Simulation summary

Calculations on N on Si's site near the interface of nitrided SiO2 on Si(001) (7.6 Å into the Si from interface 1) with HISS (remark: one site in one model; shallow levels aren't counted) yield a preferred charge state for a Fermi level at the Si valence-band edge of 1 e and a defect charge state with the Fermi level at the Si conduction band edge of -1 e.
Calculations on near-interface O vacancy in HfSiO<sub>4</sub>/Si(001) (2.9 Å into the amorphous HfSiO4 from interface 2, the lower (001) face of Si against HfSiO4, at a site bonded to 3 Hf) with HISS (remark: one site in one model; shallow levels aren't counted; includes a wider rearrangement of the stack; a lower structure may be missing) yield a preferred charge state for a Fermi level at the Si valence-band edge of 2 e and a defect charge state with the Fermi level at the Si conduction band edge of 0.00 e.